First-principles data

| compound | symmetry | case | theory | defect formation energy ΔH<sub>D</sub>,q (q = +1, E<sub>F</sub> = E<sub>V</sub>) [eV] | defect formation energy ΔH<sub>D</sub>,q (q = 0, E<sub>F</sub> = E<sub>V</sub>) [eV] | defect formation energy ΔH<sub>D</sub>,q (q = -1, E<sub>F</sub> = E<sub>V</sub>) [eV] |
|---|---|---|---|---|---|---|
| Ca<sub>6</sub>GaN<sub>5</sub> | P6<sub>3</sub>/mcm | Ga<sub>Ca</sub> center, at the allowed chemical potentials that minimize its formation energy | r²SCAN with HSE06 band edges | -0.54 | 1.07 | 3.36 |